Simulation summary

CoPdNi2 [R3m] (+2.4% biaxial strain in the (0001) plane) was studied in LDA+SOC, where its net magnetic moment equals 0.84 μB per atom.

Within SCAN, hexagonal vanadium(II) selenide (VSe) [P6_3/mmc, no. 194] (+2% axial strain along [0001] at fixed cross-section) (remark: not the ground state) is found to have a net magnetic moment of 1.50 μB per atom.

Within MS-PBEl, cubic VPdSb [F-43m, no. 216] (at a pressure of 2.5 GPa) is found to have a net magnetic moment of 0.68 μB per atom.

InFeB2O6 [R-3] was studied in ωB97X (remark: not the ground state), where its net magnetic moment equals 0.50 μB per atom.